Calculated properties

Lu2Si2O7 (C2/m)
functional: HSE
distance from silicon to the closest atom in its first coordination shell: 1.622 angstrom
longest Si–neighbour distance in the first coordination sphere: 1.631 angstrom